crystal, space group, system, method, remark, result
Si2Ge3C, #44, (001) plane strained biaxially by +0.5%, HSE06, without LO-TO splitting, top optical phonon 667 cm⁻¹
Ga7As4Sb3, #160, -, PET-OMat-S+D3(BJ) (machine-learned potential), -, elastic constant C44 29.49 GPa; Poisson's ratio (Hill average) 0.262; Vickers hardness (empirical estimate) 4.889 GPa; longitudinal speed of sound in a polycrystal 4.320 km/s; transverse speed of sound in a polycrystal 2.454 km/s; elastic Debye temperature 276.2 K
Cs2Ba2AsSb, #99, -, PBEsol, -, volume 46.8 Å³ per atom
K2AuBrCl3, Amm2, -, PBEsol, -, energy of formation -1.26 eV per atom
AgInSn, #46, -, PET-OMat-S (machine-learned potential), -, energy of formation -0.03 eV per atom
HfWSe2Te2, #156, -, r²SCAN+rVV10, -, lowest optical phonon at the zone centre (negative if imaginary) 17.97 cm⁻¹
Cu3Au-type PdCu3, -, -, r²SCAN+rVV10, doubtful, mean Fermi velocity 6.701 10⁵ m/s
CaLaPdZn2, #44, "+2.4% equibiaxial strain in (100), other strain components zero", PBEsol, -, lowest optical phonon at the zone centre (negative if imaginary) 72.30 cm⁻¹
CsCd4P2As, #123, -, optB88-vdW, -, energy of formation -0.27 eV per atom
CdLaLuSiO6, #146, -, HSE06, -, theoretical smallest direct gap 5.540 eV
γ-GaSe, -, -0.8% [11-20] uniaxial strain, rVV10, -, lowest optical phonon at the zone centre (negative if imaginary) 54.58 cm⁻¹
AlZrIn6, #123, in the MgZrIn6 lattice, HSE06, -, theoretical band gap 0.00 eV